Computed values

We ran mBJ on Al1 Bi2 O6 Sc1 [R3̄] (remark: doubtful) and found that its effective mass of electrons is 0.56 m_0.